First-principles data

We ran r²SCAN+DMFT at 600 K, paramagnetic on La3V4O12 (P42/mmc) (double counting: following, bands: r2scan, kelvin: 600) and found that its Eg (DMFT, paramagnetic) is 0.0 eV, its largest persistent on-site moment along one axis in the paramagnetic DMFT solution is 0.68 μB and its largest DMFT instantaneous on-site magnetic moment (z component) is 1.63 μB.

We ran PBEsol+DMFT at 600 K on V₄(BO₄)(PO₄) (F-43m, No. 216) (double counting: following, bands: pbesol, kelvin: 600) and found that its share of a single magnetic ion species in the poorer gap edge's states by dynamical mean field theory (DMFT) is 85 %.